{"compound": "Ba2Zn2BiSbF2", "space_group": "P4mm", "method": "hybrid DFT (HSE06)", "formation energy per atom [eV/atom]": -1.90}
{"compound": "CdAl2SeTe3", "space_group": "P1", "system": "uniaxial strain ε = -1.5% along [010]", "method": "DFT (PBEsol)", "E_strain [meV per atom]": 0.617, "longitudinal stress in uniaxial tension (+) or compression (−) [GPa]": -0.433}
{"compound": "Sc3SeS2", "space_group": "Immm", "method": "hybrid DFT (HSE06)", "theoretical energy band gap [eV]": 0.00}
{"compound": "La3MnSb", "space_group": "P4mm", "method": "PBEsol+DMFT", "largest local d moment surviving at long times in the paramagnet [μ_B]": 0.353, "largest instantaneous d-electron local moment [μ_B]": 1.912, "effective mass enhancement": 1.172}
{"compound": "PbGe5SiC", "space_group": "Pmm2", "method": "DFT (r2SCAN)", "ρ_calc [g/cm3]": 6.009, "average nearest-neighbor distance ⟨dNN⟩ [angstrom]": 2.244, "cell parameter a [angstrom]": 3.883, "length of lattice vector b [angstrom]": 7.902, "c-axis lattice parameter [angstrom]": 5.498, "mean interatomic distance between silicon and its 4 nearest neighbouring atoms [angstrom]": 2.491}
{"compound": "Ba2CuAg", "space_group": "R3m", "method": "PET-OMat-S (machine-learned potential)", "mean atomic volume [Å³/atom]": 40.6}
{"compound": "RbCdP", "space_group": "P63/mmc", "method": "r2SCAN+rVV10+SOC", "mean atomic volume [Å³/atom]": 29.4}
{"compound": "pyrite-type Ir3Te8", "space_group": "R-3", "method": "optB88-vdW", "DOS within ~0.4 eV of EF [states/eV per atom]": 0.360}
{"compound": "NiSiP", "space_group": "F-43m", "system": "same cell size and shape as NiAlP", "method": "WC", "DOS within ~0.2 eV of EF [states/eV per atom]": 0.582, "average vF [10⁵ m/s]": 5.277, "highest spin magnetic moment among all atomic sites [μ_B]": 0.000}
{"compound": "SrAg4Hg", "space_group": "P-6m2", "method": "DFT (r2SCAN)", "cell parameter a [angstrom]": 5.792, "c-axis lattice parameter [angstrom]": 4.615, "ρ_calc [g/cm3]": 8.912, "average nearest-neighbor distance ⟨dNN⟩ [angstrom]": 2.925, "mean interatomic distance between mercury and its 6 nearest neighbouring atoms [angstrom]": 2.864}
{"compound": "YPb2SbO6", "space_group": "C2/m", "method": "hybrid DFT (HSE06)", "cell parameter a [angstrom]": 10.01, "length of lattice vector b [angstrom]": 5.843, "c-axis lattice parameter [angstrom]": 5.948, "ρ_calc [g/cm3]": 8.382, "average nearest-neighbor distance ⟨dNN⟩ [angstrom]": 2.123, "conventional unit cell angle β [°]": 124.8}
{"compound": "MgCd2HgSe4", "space_group": "Pmm2", "method": "DFT (PBEsol)", "average electron effective mass [m_e]": 0.06}
{"compound": "MoS2 (molybdenum(IV) sulfide)", "space_group": "R3m", "system": "same cell size and shape as MoSe2", "method": "r2SCAN+rVV10+SOC", "theoretical energy band gap [eV]": 0.45}
{"compound": "L21 TaFe2Al", "system": "4 GPa", "method": "EAM (force field)", "mean atomic volume [Å³/atom]": 13.2}
{"compound": "MgHg2Cd2S5", "space_group": "Imm2", "method": "hybrid DFT (HSE06)", "ρ_calc [g/cm3]": 5.367, "average nearest-neighbor distance ⟨dNN⟩ [angstrom]": 2.525, "cell parameter a [angstrom]": 4.147, "length of lattice vector b [angstrom]": 4.149, "c-axis lattice parameter [angstrom]": 29.16, "⟨d⟩ from the Cd site to its 4 NNs [angstrom]": 2.547}
{"compound": "Na2PdF3Br", "space_group": "Amm2", "method": "DFT (r2SCAN)", "remark": "doubtful", "harmonic average of the effective mass of holes over crystal directions [m_e]": 0.985}